Simulation summary

crystal; case; theory; remark; result
gas-phase ligand exchange Co(Me-amd)2 + SiH2Cl2 → Co(Me-amd)Cl + SiH2ClN(C(CH3)(NCH3))(CH3); Me-amd: N,N'-dimethylacetamidinate; PW6B95-D3(BJ) on a saddle from the learned potential OrbMol-v2; "not checked against measurements; DFT didn't confirm this saddle"; transition-state electronic energy relative to the separated reactants (quartet path, step 1 of 2) -29.6 kJ/mol
the gas-phase abstraction ScBr3 + SiCl3 → ScBr2 + SiBrCl3; -; r2SCAN-D4 on a saddle from the learned potential OrbMol-v2; "not checked against measurements; DFT didn't confirm this saddle"; transition-state electronic energy relative to the separated reactants (doublet path) -44.9 kJ/mol
the gas-phase insertion ZrF4 + SiF2 → Zr(SiF3)F3; -; r2SCAN-D4 on a saddle from the learned potential OrbMol-v2; "not checked against measurements; DFT didn't confirm this saddle"; transition-state electronic energy relative to the separated reactants (singlet path, step 2 of 2) -69.0 kJ/mol
MoO2(C2H5)Br + Zn(C2H5)2 → MoO2(C2H5)2 + Zn(C2H5)Br (gas-phase ligand exchange); -; ωB97M-V on a saddle from the learned potential OrbMol-v2; "not checked against measurements; DFT didn't confirm this saddle"; transition-state electronic energy relative to the separated reactants (singlet path) -29.8 kJ/mol
the gas-phase oxidative addition Pt(CH3)2(CO)2 + N2H4 → Pt(CH3)2(NH2)2(CO)2; -; PW6B95-D3(BJ) on a saddle from the learned potential OrbMol-v2; "not checked against measurements; DFT didn't confirm this saddle"; transition-state electronic energy relative to the separated reactants (singlet path) 338.9 kJ/mol
gas-phase reaction between CrO2Cl2 and HI yielding the addition product CrO(OH)Cl2I; -; ωB97M-V on a saddle from the learned potential OrbMol-v2; "not checked against measurements; DFT didn't confirm this saddle"; transition-state electronic energy relative to the separated reactants (singlet path) -3.9 kJ/mol